First-principles data

Task: estimate the PBEsol result for C at the Σ3 (111)[1-10] symmetric tilt grain boundary (coherent twin) in fcc Rh (1.33 solute atoms per nm²) (remark: the same calculation in r2SCAN missed its lab check; the solute's site lies off the boundary plane).
Answer: minimum segregation energy over all sites, relative to the most stable bulk Rh site (negative if bound) 0.00 eV